Computed values

1. monoclinic InAu5Cu(20-1) surface in P21/m: r2SCAN surface energy 0.82 J/m2
2. tetragonal Hf7Sr2C7O2 in I4/mmm: r2SCAN shear modulus 110 GPa, Young's modulus 261 GPa